Simulation summary

Within PBEsol, a (110) film of Rh4Pt5 (about 12 Å thick ({100} on the underlying cubic axes), with Pd for the outermost Pt) is found to have an average nearest-neighbor distance of 2.664 Å, a thickness between the outermost atoms of 9.564 Å and a nearest-neighbour distance from a substitution site to the rest of the slab of 2.693 Å.
Within r2SCAN, a (110) slab of FeNi3P2 (C2/c, No. 15) (slab thickness = 13.5 Å) is found to have an average nearest-neighbor distance of 2.151 Å, a film thickness measured between the outermost atomic centers of 12.10 Å and a shortest interatomic distance of 2.102 Å.
A (001) slab of Co5Mn6Ni (Immm, No. 71) (slab thickness = 6.0 Å) was studied in r2SCAN, where its average nearest-neighbor distance equals 2.462 Å, its film thickness measured between the outermost atomic centers equals 4.188 Å and its shortest interatomic distance equals 2.453 Å.
The (11-20) surface of SrMgAu2Zn2 (P-3m1) (9.0 Å film) was studied in r2SCAN, where its average nearest-neighbor distance equals 2.728 Å, its film thickness measured between the outermost atomic centers equals 6.829 Å and its shortest interatomic distance equals 2.534 Å.
Within r2SCAN, the (001) surface of Ag8In2Sn (C2/m) (12.7 Å film) is found to have an average nearest-neighbor distance of 2.881 Å, a film thickness measured between the outermost atomic centers of 11.78 Å and a shortest interatomic distance of 2.803 Å.
Within PBEsol, a (110) slab of FePt2Zn (P4/mmm, No. 123) (slab thickness = 5.9 Å) is found to have an average nearest-neighbor distance of 2.606 Å, a film thickness measured between the outermost atomic centers of 4.314 Å and a shortest interatomic distance of 2.570 Å.
A (11-20) slab of Ag2AuPt (R-3m, No. 166) (slab thickness = 5.6 Å) was studied in r2SCAN, where its average nearest-neighbor distance equals 2.724 Å, its film thickness measured between the outermost atomic centers equals 4.305 Å and its shortest interatomic distance equals 2.624 Å.
A (101) slab of Mg5Y (P4/mmm, No. 123) (slab thickness = 13.3 Å) was studied in r2SCAN, where its average nearest-neighbor distance equals 3.110 Å, its film thickness measured between the outermost atomic centers equals 12.13 Å and its shortest interatomic distance equals 3.008 Å.